Computed values

We ran r²SCAN on r²SCAN+rVV10 geometries on a surface Ir atom (bonded to 9 Ir, and to N of the adsorbate; 0.1 Å above the adsorbate-free surface's top heavy atom) beside reacted SiMe3(NHSiMe3) (split into C4H13NSi2 (on Ir) and 2 × CH3 (on Ir)) on clean Ir(111) (coverage = 0.98/nm2) (remark: other products may be lower) and found that its Bader charge of Ir (ground state) is 0.08 e and its Bader charge of Ir (with the core hole, counting its charge) is -0.07 e.